Computed values

With GGA-PBEsol, we obtain for a monoclinic InScO3(100) slab (C2/m, #12) (11.5 Å film) an E_vac − E_CBM of 4.16 eV.
With GGA-PBE, we obtain for the (010) surface of InGaN2 (Pmc21) (11.8 Å film) an E_vac − E_CBM of 4.62 eV.
With DFT-LDA, we obtain for a nanosheet of monoclinic ordered GeS0.5Se0.5 (P21/m, #11) (3 layers) an E_vac − E_CBM of 3.86 eV.
Calculations on a trigonal InAl2P2As(11-20) slab (P3m1, #156) (6.0 Å film) with DFT-LDA yield an E_vac − E_CBM of 5.05 eV.
Calculations on the (100) surface of InGaTe5 (I-4) (15.9 Å film) with r²SCAN yield an E_vac − E_CBM of 4.32 eV.
With PBE0@PBE, we obtain for a rhombohedral Ca2PI(11-20) slab (R-3m, #166) (17.2 Å film) an E_vac − E_CBM of 1.66 eV.
With RPBE+D3, we obtain for a wurtzite AlAs(11-20) slab (4.0 Å film) an E_vac − E_CBM of 3.58 eV. As measured, AlAs (F-43m) has an electron affinity of 3.5 eV (300 K).
Calculations on a nanosheet of rhombohedral Hg3B2O6 (R-3c, #167) (2 layers) with DFT-LDA yield an E_vac − E_CBM of 3.86 eV.